First-principles data

At the PBEsol level, the (010) surface of Ba2PtAuAl4 (space group Amm2) (4.3 Å film) shows a WF of 2.05 eV.
At the r²SCAN level, the (11$\bar{2}$0) surface plane of anti-CdI2-type CTa$_{2}$ (7.7 Å thick film) shows a WF of 3.57 eV.